DFT results

DFT-r2SCAN gives AuNi₅Zn₆ (Cmmm) a heat of formation of -0.2 eV atom⁻¹.
r2SCAN+rVV10 predicts that C18H10N4O4Zn (P-1) has a heat of formation of -0.2 eV atom⁻¹.
r2SCAN+U predicts that Rb3Li2PuF9 (P-3m1) has a heat of formation of -3.3 eV atom⁻¹.
DFT-r2SCAN predicts that Mo₂Ta₅ (P1̄) has a heat of formation of -0.1 eV atom⁻¹.
DFT-r2SCAN predicts that CdZnF4 (I41/a) has a heat of formation of -2.5 eV atom⁻¹.
DFT-r2SCAN gives O₂PaRbS (P4mm) a heat of formation of -2.8 eV atom⁻¹.
DFT-r2SCAN gives Pd2HfGa (Fm-3m) a heat of formation of -0.7 eV atom⁻¹.
r2SCAN+U+rVV10 predicts that FeCl3 (P312) has a heat of formation of -1.1 eV atom⁻¹. Measurements on FeCl3 (R-3) find a formation enthalpy of -399.49 kJ/mol (298.15 K).
DFT-r2SCAN gives AsNb₂Ni (P2₁/m) a heat of formation of -0.5 eV atom⁻¹.
DFT-r2SCAN predicts that Cu₄Sc₂Zn₅ (Fmmm) has a heat of formation of -0.2 eV atom⁻¹.
r2SCAN+U+rVV10 predicts that Cs3CdMn2Cl9 (P-3m1) has a heat of formation of -1.9 eV atom⁻¹.
DFT-r2SCAN predicts that Pd₆SrZr (P4/mmm) has a heat of formation of -0.6 eV atom⁻¹.
r2SCAN+rVV10 gives C₁₅H₁₄AuCl₂NS₂ (C2/c) a heat of formation of -0.1 eV atom⁻¹.
r2SCAN+U predicts that K3Mn(AsO4)2 (C2/m) has a heat of formation of -1.9 eV atom⁻¹.
r2SCAN+rVV10 gives At₆CsK₅ (C2/m) a heat of formation of -1.5 eV atom⁻¹.
DFT-r2SCAN gives MoCoRh2 (Cmcm) a heat of formation of -0.2 eV atom⁻¹.